Simulation summary

r2SCAN+rVV10 run on hydroxylated rutile SnO2(110) (OH_t 4.7 nm⁻², OH_br 4.7 nm⁻²), surface Sn atom (bonded to 5 O, and to S of the adsorbate; 1.9 Å below the adsorbate-free surface's top heavy atom) beside the adsorbed product of the step OH* + H2S → SH* + H2O, surface concentration Γ = 0.78 nm⁻² (remark: the product may have lower forms) finished: shortest bond length Sn-O = 2.08 Å, longest bond length Sn-O = 2.10 Å, bond length Sn-S (to the adsorbate) = 2.47 Å